First-principles data

We ran r2SCAN on CaAl2S4 (space group I422) and found that its Debye characteristic temperature from elastic data is 385.5 K.

When SnPb (space group R-3m, rhombohedral) (-1% uniaxial strain parallel to [1-100]) is calculated with PBEsol, the average DOS within approximately ±0.2 eV of the Fermi level is 0.188 states/eV per atom, the elastic strain energy is 0.433 meV atom⁻¹ and the uniaxial stress (+ tensile, − compressive) is -0.374 GPa.

We ran PET-MAD-S 1.6 (machine-learned potential) on ordered Cd$_{0.5}$Zn$_{0.5}$In$_{2}$O$_{4}$ (space group R3m, rhombohedral) and found that its G$_{VRH}$ is 44.66 GPa, its E$_{VRH}$ is 121.8 GPa, its elastic tensor component C$_{11}$ is 236.0 GPa, its elastic tensor component C$_{12}$ is 123.8 GPa, its elastic tensor component C$_{13}$ is 105.0 GPa and its elastic tensor component C$_{33}$ is 210.6 GPa.

When Zn$_{5}$MgS$_{4}$Se$_{2}$ (space group P3m1, trigonal) (+1% isotropic strain within the (0001) plane) is calculated with PBEsol (remark: without LO-TO splitting), the maximum zone-center phonon frequency (no LO-TO splitting) is 382 cm⁻¹.

We ran HSE06 on Ga$_{3}$BNAs$_{3}$ (space group Pmm2, orthorhombic) and found that its enthalpy of formation is -0.12 eV per atom.

When MnPtCaSi$_{2}$ (space group I-4m2, tetragonal) is calculated with PBEsol+SOC, the magnetic moment per atom is 0.53 μB per atom.

When Heusler Fe$_{2}$MnSi is calculated with MACE-MPA-0 (machine-learned potential) (remark: without LO-TO splitting), the maximum zone-center phonon frequency (no LO-TO splitting) is 300 cm⁻¹.

We ran r²SCAN-L on Pt$_{7}$Mn (space group I4/mmm, tetragonal) and found that its enthalpy of formation is -0.21 eV per atom.

We ran r²SCAN+D3(BJ) on TiF (space group R-3m) (-1% biaxial strain in the (0001) plane) and found that its mean atomic volume is 12.7 Å³/atom.

We ran r2SCAN on AuPtLa$_{2}$ (space group R-3m, rhombohedral) and found that its unit-cell edge length a is 4.289 Å, its cell length c is 21.58 Å, its crystal density is 9.706 g cm⁻³ and its average nearest-neighbour interatomic distance is 3.023 Å.

In experiments on AgGaTe2 (chalcopyrite, I-42d), the density is 6.05 g/cm³ (X-ray). We ran r2SCAN on AgGaTe2 (space group P-4m2) and found that its unit-cell edge length a is 4.333 Å, its cell length c is 6.535 Å, its crystal density is 5.857 g cm⁻³ and its average nearest-neighbour interatomic distance is 2.690 Å.

When ordered Sn$_{0.5}$Ge$_{0.5}$ (space group P3m1, trigonal) (+0.75% isotropic strain within the (11-20) plane) is calculated with HISS, the calculated energy band gap is 0.27 eV.